Computed values

formula, system, theory, remark, result
ilmenite modification of PrScO3, "sp. gr. R-3, zero applied stress", r²SCAN+rVV10, not checked against measurements; the ilmenite-type cell's phonons weren't tested, average length of the bonds to praseodymium 2.394 Å; effective coordination number of Pr 5.7; average length of the bonds to scandium 2.130 Å; effective coordination number of Sc 5.9
monoclinic Ga2O3, "defect pair of a Ge dopant on a Ga site and a vacancy on the Ga sublattice, charge 0, spin 1, on the Ga site with 4 O at a mean 1.84 Å and the Ga site with 4 O at a mean 1.84 Å, about C2h symmetry, nucleus: O with 4 Ga at 1.88 to 2.10 Å, 2.74 Å from the atom with the most spin, mean of 4 alike", r²SCAN on HSE06 geometries, -, ¹⁷O quadrupole coupling constant -2.18 MHz; Voronoi spin population of the atom 0.031 electrons
Au + Pb system (two neutral atoms in free space), "zero of energy at infinitely separated atoms, lowest electronic state obtained", scalar-relativistic MP2, "not checked against measurements; lacks spin-orbit coupling, which matters here", potential energy of interaction with the atoms 1.2 Å apart 168.6 eV; potential energy of interaction with the atoms 1.3 Å apart 109.8 eV; potential energy of interaction with the atoms 1.4 Å apart 70.78 eV; potential energy of interaction with the atoms 1.5 Å apart 45.22 eV; potential energy of interaction with the atoms 1.6 Å apart 27.99 eV; potential energy of interaction with the atoms 1.8 Å apart 9.364 eV
"V_O defect in amorphous In-Ga-Zn oxide, In/Ga/Zn = 3/1/2", "structure 7, 168 atoms per cell, E_F = E_C, μ = ½E(O2)", HISS, a learned potential made the glass; not checked against measurements; the highest saddle's energy is only estimated, "formation energy of the most stable site plus percolation barrier for migration, charge +2 4.03 eV"